First-principles data

* YPb2KBr8 (space group #10): r2SCAN+rVV10 shifted to the HSE06 gap refractive index n for 589 nm light polarised at 38° to the c axis 2.02, refractive index for 589 nm light polarised at an angle of 38° to the a-axis 2.07, n (E ∥ b, λ = 589 nm) 2.08
* Cs6SI2Br2 (space group #12): r2SCAN+rVV10 shifted to the HSE06 gap n (E ∥ b, λ = 589 nm) 1.69, refractive index for 589 nm light polarised at an angle of 52° to the a-axis 1.70, refractive index n for 589 nm light polarised at 33° to the c axis 1.73
* Hf3Li4S8 (space group #166): r2SCAN shifted to the HSE06 gap ordinary-ray index of refraction at a wavelength of 589 nm 2.92, real part of the refractive index for E ∥ c at 589 nm 2.45
* VCs2Cl4F2 (space group #12): r2SCAN+U+rVV10 shifted to the HSE06 gap refractive index for 589 nm light polarised at an angle of 49° to the a-axis 1.72, n (E ∥ b, λ = 589 nm) 1.84, refractive index n for 589 nm light polarised at 39° to the c axis 1.85
* CaTlRb2Br5 (space group #123): r2SCAN shifted to the HSE06 gap+SOC ordinary-ray index of refraction at a wavelength of 589 nm 1.78, real part of the refractive index for E ∥ c at 589 nm 1.82
* InBaNa2F8 (space group #10): r2SCAN shifted to the HSE06 gap refractive index for 589 nm light polarised at an angle of 21° to the a-axis 1.40, n (E ∥ b, λ = 589 nm) 1.42, refractive index n for 589 nm light polarised at 20° to the c axis 1.55
* Cd2PO4F (space group #15): r2SCAN shifted to the HSE06 gap refractive index for 589 nm light polarised at an angle of 9° to the a-axis 1.69, n (E ∥ b, λ = 589 nm) 1.71, refractive index n for 589 nm light polarised almost normal to the a–b plane 1.71
* Rb2S2 (space group #189): r2SCAN+rVV10 shifted to the HSE06 gap ordinary-ray index of refraction at a wavelength of 589 nm 1.75, real part of the refractive index for E ∥ c at 589 nm 1.99
* C14H15BrO4S (space group #2): r2SCAN+rVV10 shifted to the HSE06 gap n(589 nm) at 50° from the b axis 1.61, refractive index n for 589 nm light polarised almost normal to the a–b plane 1.78, refractive index for 589 nm light polarised at an angle of 26° to the a-axis 1.92
* In3AgP2Se2 (space group #115): r2SCAN+rVV10 shifted to the HSE06 gap ordinary-ray index of refraction at a wavelength of 589 nm 3.07, real part of the refractive index for E ∥ c at 589 nm 3.19
* C13H19F2NO5 (space group #2): r2SCAN+rVV10 shifted to the HSE06 gap n(589 nm) at 45° from the b axis 1.49, refractive index n for 589 nm light polarised at 45° to the c axis 1.61, RI at 589 nm (other vibration direction at 45° to the c-axis) 1.78
* Fe2Ba3O6 (space group #139): r2SCAN+U shifted to the HSE06 gap ordinary-ray index of refraction at a wavelength of 589 nm 2.17, real part of the refractive index for E ∥ c at 589 nm 2.11
* TeO2 (space group C2/c): r2SCAN+rVV10 shifted to the HSE06 gap n (E ∥ b, λ = 589 nm) 1.99, refractive index for 589 nm light polarised at an angle of 22° to the a-axis 2.21, refractive index n for 589 nm light polarised at 33° to the c axis 2.35 [experimental value: TeO2 (phase not stated): refractive index = 2.18 (in the basal plane, n_infinity, electronic long-wavelength limit)]
* C14H18O12S2Zn (space group #2): r2SCAN+rVV10 shifted to the HSE06 gap n(589 nm) at 19° from the b axis 1.57, refractive index for 589 nm light polarised at an angle of 24° to the a-axis 1.87, refractive index n for 589 nm light polarised at 15° to the c axis 1.97
* KSrNb2O6F (space group Immm): r2SCAN shifted to the HSE06 gap a-axis refractive index at 589 nm 1.95, n (E ∥ b, λ = 589 nm) 1.96, real part of the refractive index for E ∥ c at 589 nm 1.92
* CsScUS5 (space group Cmcm): r2SCAN+rVV10 shifted to the HSE06 gap a-axis refractive index at 589 nm 2.63, n (E ∥ b, λ = 589 nm) 2.30, real part of the refractive index for E ∥ c at 589 nm 2.44
* Bi2Rh2TaSc (space group #31): r2SCAN shifted to the HSE06 gap a-axis refractive index at 589 nm 5.41, n (E ∥ b, λ = 589 nm) 5.44, real part of the refractive index for E ∥ c at 589 nm 5.35
* Cu2Zn3As4O16 (space group #1): r2SCAN shifted to the HSE06 gap n(589 nm) at 20° from the b axis 1.92, refractive index n for 589 nm light polarised nearly normal to the b–c plane 2.44, refractive index n for 589 nm light polarised at 30° to the c axis 3.17
* PtCu2Br6 (space group #148): r2SCAN+rVV10 shifted to the HSE06 gap ordinary-ray index of refraction at a wavelength of 589 nm 4.09, real part of the refractive index for E ∥ c at 589 nm 3.37
* HgMgPbF6 (space group #163): r2SCAN shifted to the HSE06 gap ordinary-ray index of refraction at a wavelength of 589 nm 1.68, real part of the refractive index for E ∥ c at 589 nm 1.65
* AgInSnTe4 (space group I-4): r2SCAN shifted to the HSE06 gap+SOC ordinary-ray index of refraction at a wavelength of 589 nm 3.73, real part of the refractive index for E ∥ c at 589 nm 3.74
* FePtCl6·6H2O (space group #2): r2SCAN+U+rVV10 shifted to the HSE06 gap n(589 nm) at 41° from the b axis 1.89, n(589 nm, E ⊥ ab) 1.90, refractive index for 589 nm light polarised at an angle of 47° to the a-axis 1.91
* LiCs2PS4 (space group #2): r2SCAN+rVV10 shifted to the HSE06 gap n(589 nm) at 27° from the b axis 2.02, refractive index for 589 nm light polarised at an angle of 54° to the a-axis 2.03, refractive index n for 589 nm light polarised at 48° to the c axis 2.03
* BaCsSb (space group #194): r2SCAN+rVV10 shifted to the HSE06 gap ordinary-ray index of refraction at a wavelength of 589 nm 3.76, real part of the refractive index for E ∥ c at 589 nm 3.72